monoclinic Ac2MnInO6 (C2/m, no. 12) by r²SCAN+U → opposite-spin valence band edge below the VBM 1.53 eV, conduction band edge splitting ΔEc between spin channels 1.73 eV
K3GdGe3O8(OH)2 (Pnma) by r2SCAN → opposite-spin valence band edge below the VBM 0.22 eV, conduction band edge splitting ΔEc between spin channels 0.05 eV
monoclinic Ce2OBr3 (C2/m, no. 12) by r²SCAN+rVV10 → opposite-spin valence band edge below the VBM 0.11 eV, conduction band edge splitting ΔEc between spin channels 0.22 eV
monoclinic K3CeAc2O6 (C2/m, no. 12) by r²SCAN+U → opposite-spin valence band edge below the VBM 2.74 eV, conduction band edge splitting ΔEc between spin channels 0.02 eV
monoclinic KMnSn3O8 (Cm, no. 8) by r²SCAN+U → opposite-spin valence band edge below the VBM 2.20 eV, conduction band edge splitting ΔEc between spin channels 0.37 eV
monoclinic C12H16Cl2CuN8 (C2/c, no. 15) by r²SCAN+rVV10 → opposite-spin valence band edge below the VBM 0.03 eV, conduction band edge splitting ΔEc between spin channels 2.11 eV
Rb3NpF6 (P21/c) by r²SCAN+U → opposite-spin valence band edge below the VBM 5.02 eV, conduction band edge splitting ΔEc between spin channels 0.11 eV
monoclinic Bi2InCrO6 (P2_1/c, no. 14) by r²SCAN+U → opposite-spin valence band edge below the VBM 0.59 eV, conduction band edge splitting ΔEc between spin channels 0.42 eV
orthorhombic ZnNiVO4 (Imma, no. 74) by r²SCAN+U → opposite-spin valence band edge below the VBM 1.05 eV, conduction band edge splitting ΔEc between spin channels 0.73 eV
rhombohedral Cd2FePuO6 (R-3, no. 148) by r²SCAN+U → opposite-spin valence band edge below the VBM 0.64 eV, conduction band edge splitting ΔEc between spin channels 0.59 eV
orthorhombic Np(PO4)F2 (Pmmn, no. 59) by r²SCAN+rVV10 → opposite-spin valence band edge below the VBM 1.39 eV, conduction band edge splitting ΔEc between spin channels 0.50 eV
CoFeO(BO3) warwickite (Pnma, no. 62) by r²SCAN+U → opposite-spin valence band edge below the VBM 0.07 eV, conduction band edge splitting ΔEc between spin channels 2.03 eV
triclinic Ca4Al3CrSiBO14 (P1, no. 1) by r²SCAN+U → opposite-spin valence band edge below the VBM 0.90 eV, conduction band edge splitting ΔEc between spin channels 0.91 eV
monoclinic TlLa2NiO6 (P2_1/c, no. 14) by r²SCAN+U → opposite-spin valence band edge below the VBM 0.72 eV, conduction band edge splitting ΔEc between spin channels 1.15 eV
Na3VP3O9N (P213) by r²SCAN+U → opposite-spin valence band edge below the VBM 1.51 eV, conduction band edge splitting ΔEc between spin channels 1.22 eV
triclinic Co3Cr3Sb2O16 (P1, no. 1) by r²SCAN+U → opposite-spin valence band edge below the VBM 0.38 eV, conduction band edge splitting ΔEc between spin channels 0.56 eV
Mn2(SO4)3 (C2/c) by r²SCAN+U → opposite-spin valence band edge below the VBM 0.21 eV, conduction band edge splitting ΔEc between spin channels 2.49 eV
triclinic KTl2PuF6 (P-1, no. 2) by r²SCAN+U → opposite-spin valence band edge below the VBM 3.26 eV, conduction band edge splitting ΔEc between spin channels 0.07 eV
triclinic Li7Nb8O24 (P1, no. 1) by r2SCAN → opposite-spin valence band edge below the VBM 0.03 eV, conduction band edge splitting ΔEc between spin channels 2.63 eV
tetragonal LuCrO4 (I4_122, no. 98) by r²SCAN+U → opposite-spin valence band edge below the VBM 2.06 eV, conduction band edge splitting ΔEc between spin channels 0.66 eV
rhombohedral Ra3Yb4O9 (R32, no. 155) by r2SCAN → opposite-spin valence band edge below the VBM 0.53 eV, conduction band edge splitting ΔEc between spin channels 2.32 eV
Na2CdUSe4 (P2/m) by r²SCAN+rVV10 → opposite-spin valence band edge below the VBM 1.03 eV, conduction band edge splitting ΔEc between spin channels 0.84 eV
monoclinic EuSi(PO4)2 (C2/m, no. 12) by r2SCAN → opposite-spin valence band edge below the VBM 4.72 eV, conduction band edge splitting ΔEc between spin channels 0.27 eV
PtCrSnO6 (P42nm) by r2SCAN → opposite-spin valence band edge below the VBM 0.32 eV, conduction band edge splitting ΔEc between spin channels 1.18 eV